First-principles data

rhombohedral N₂ScTi (space group R3̄m) / linear response in r2SCAN / electron-phonon coupling λ 0.451
DyAgIn2 (space group I4/mmm) / linear response in r2SCAN / electron-phonon coupling λ 0.31
tetragonal LaNbSi₃ (space group I4mm) / linear response in r2SCAN / electron-phonon coupling λ 1.29
orthorhombic N₅ScTi₄ (space group Immm) / linear response in r2SCAN / electron-phonon coupling λ 0.68
Ti3AlC4 (space group Pm-3m) / linear response in r2SCAN / electron-phonon coupling λ 0.42
trigonal AgCa₆Pd₂ (space group P3̄1m) / linear response in r2SCAN / electron-phonon coupling λ 0.244
hexagonal BaSn₃ (space group P6₃/mmc) / linear response in r2SCAN / electron-phonon coupling λ 0.77
rhombohedral Ca₃In₄La (space group R3̄m) / linear response in PBEsol / electron-phonon coupling λ 0.51
orthorhombic NiTi₂Zr (space group Cmcm) / linear response in r2SCAN / electron-phonon coupling λ 0.344
orthorhombic S₂Sc₄Zn (space group Cmcm) / linear response in r2SCAN / electron-phonon coupling λ 0.50
orthorhombic Cu₂Ga₅La (space group Immm) / linear response in r2SCAN / electron-phonon coupling λ 0.44
ScBC (space group P63/mmc) / linear response in r2SCAN / electron-phonon coupling λ 0.18
CaZrAs2 (space group R-3m) / linear response in r2SCAN / electron-phonon coupling λ 0.17
monoclinic Ag₅Sc (space group C2/m), spin-orbit: if heavy / linear response in r2SCAN / electron-phonon coupling λ 0.24
monoclinic S₇Sc₅ (space group C2/m) / linear response in r2SCAN / electron-phonon coupling λ 0.24
orthorhombic NiScSi (space group Pnma) / linear response in r2SCAN / electron-phonon coupling λ 0.35